Formula	Symmetry	Functional	Calculated minimum direct band gap (G0W0+SOC) [eV]	Calculated energy of the minimum direct gap above Eg in G₀W₀ with SO coupling [eV]
MgAl₂SiAs₄	Cmcm, no. 63	G0W0@r²SCAN (with r²SCAN's spin-orbit coupling added)	2.48	0.28
spinel CdAl2S4	Fd-3m	G0W0@r²SCAN (with r²SCAN's spin-orbit coupling added)	4.09	0.00